Computed values

a-GaZnO (Ga:Zn = 1:5), Zn atom (with a share of the trapped electrons; neighbours O at 1.94, 2.05 and 2.06 Å; nearest metal Zn at 2.52 Å; 2.62 Å from the defect) at interstitial H (charge -1; as a hydroxyl; nearest metals Ga at 2.2 Å, Ga at 2.5 Å, Zn at 2.6 Å, Zn at 2.6 Å and Zn at 2.9 Å)
functional: r²SCAN
remark: such values missed their lab check; a learned potential made the glass; it may ionize in a larger cell; metals trap two of the electrons, and in HSE06 such forms are almost never as stable as charge +1
⁶⁷Zn NMR quadrupolar coupling parameter C_Q: -12.2 MHz
η (EFG): 0.58